formula & case & theory & remark & thermodynamically stable charge state for all Fermi levels in the In$_{0.5}$Ga$_{0.5}$As gap [e] \\
\hline
As dangling bond (backed by one Al, one Ga and one In) with S in place of the As near the interface of Al2O3 on As-terminated In0.5Ga0.5As(001) & 1.1 Å into the In0.5Ga0.5As from interface 1, the upper As-terminated (001) face of In0.5Ga0.5As against Al2O3 & HSE06 & one site in one model; shallow levels aren't counted & 0.00 \\